Bi2MnFeO6(101) surface [P1, no. 1] by DFT-r2SCAN -> γ_surf 0.7 J m-2